Q: What does r²SCAN give for AgMn4Se8 [F-43m]?
A: The formation energy per atom is -0.62 eV per atom.